Task: estimate the r²SCAN+rVV10 result for a Co atom (in C11H10Co2O5; bonded to 4 C and Co, and to Mo of the surface) of the adsorbed product of the step CCTBA → CO* + C11H10Co2O5* (CCTBA dissociates at its Co-C bond) on bare Mo(110) (coverage 0.89 per nm²) (remark: the product may have lower forms).
Answer: distance from Co to its nearest bonded C neighbour 1.75 Å, max. Co-C bond distance 2.00 Å, r(Co-Co) 2.54 Å, r(Co_ads–Mo_surf) 2.70 Å and vertical position with respect to the top non-H surface atom prior to adsorption 2.3 Å